Computed values

r2SCAN meta-GGA run on Ba₂Au₅As₃ [P4̄m2], neutral point defect Krᵢ, pure-element reservoirs, 30-atom supercell finished: E_f = 3.2 eV